r²SCAN+rVV10 gives the reaction Ru(CO)3(chd·H)* + H2 → RuH(CO)3* + chd·H2 on amorphous TiO2 with 4.1 OH per nm², carrying the product of O-H* + Ru(chd)(CO)3 → O-Ru(CO)3(chd·H)* (1.46 nm² cell) (remark: not checked against measurements; one patch of a glass that a learned potential made) an activation barrier (from the adsorbed state) of 1.08 eV, a transition-state energy (relative to the separated reactants) of 0.94 eV, a reaction energy (from the separated reactants to the adsorbed products) of 0.17 eV, a reaction energy (from the separated reactants to the separated products) of 1.00 eV, a reaction energy (from the separated reactants to the separated products, with the surface annealed) of 0.27 eV and a desorption energy of the gaseous product of 0.83 eV.
r²SCAN+rVV10 gives the reaction O-H* + Ru(PhEt)(Et-chd) → O-Ru(PhEt)(Et-chd·H)* (Ru(PhEt)(Et-chd) = (1-ethyl-1,4-cyclohexadiene)(ethylbenzene)ruthenium) on α-cristobalite SiO$_2$(101) with 4.9 Q³ silanols per nm² (1.63 nm² cell) (remark: this method missed its lab check on barriers; a lower path may exist) an activation barrier (from the adsorbed state) of 0.98 eV and a transition-state energy (relative to the separated reactants) of -0.03 eV.
HSE06-D3(BJ)//r²SCAN+rVV10 gives the reaction C4H9S* + H2O → BuSH + OH* at a full inhibitor layer of butanethiol (bound by BuSH + OH* → C4H9S* + H2O; 4.1 per nm²) on amorphous MoO3 with 4.1 OH per nm² (a model of molybdenum's native oxide) (1.46 nm² cell) (remark: r2SCAN+rVV10 missed its lab check on layers' densities and losses; from a constrained structure, not a true saddle; one patch of a glass that a learned potential made) an activation barrier (from the adsorbed state) of 2.11 eV and a transition-state energy (relative to the separated reactants) of 1.34 eV.
optB88-vdW//r²SCAN+rVV10 predicts that the reaction N-H* + Hf(OtBu)4 → N-Hf(OtBu)3* + tBuOH (Hf(OtBu)4 = tetrakis(tert-butoxo)hafnium) on amorphous Si$_3$N$_4$ functionalized with fluorine at 4.3 atoms/nm² and NH at 4.3 groups/nm² (1.16 nm² cell) (remark: r2SCAN+rVV10 missed its lab check on barriers; crowded by its periodic images; its edge-sharing tetrahedra may be unusually reactive; one patch of a glass that a learned potential made; the slab has a lower form) has an activation barrier (from the adsorbed state) of 0.72 eV and a transition-state energy (relative to the separated reactants) of -0.89 eV.